DFT results

Crystal & Case & Functional & Remark & Enthalpy of mixing from the two-dimensional end members ZrTe2 and ZrSe2 of the same structure type [meV per atom] \\
\hline
Zr2TeSe3 & ultrathin sheet & hybrid DFT (HSE06) & doubtful: it includes the strain energy of another functional's geometry & 16.52 \\